Calculated properties

In experiments on AgBr (bromargyrite, Fm-3m), the formation enthalpy is -100.4 kJ/mol (298 K).
Q: What does DFT (PBEsol) give for cubic AgBr (silver(I) bromide) in F4̄3m, cubic?
A: The heat of formation is -0.38 eV/atom.

Q: What does DFT (PBE) give for monoclinic MoWO₆ in P2₁, monoclinic (remark: doubtful: it includes the strain energy of another functional's geometry)?
A: The heat of formation is -2.06 eV/atom.

Task: estimate the DFT (PBEsol) result for rhombohedral Ga₅P₂As₃ in R3m, rhombohedral.
Answer: heat of formation -0.34 eV/atom

Q: What does rVV10 give for trigonal W₂SeTe₃ in P3m1, trigonal?
A: The heat of formation is -0.07 eV/atom.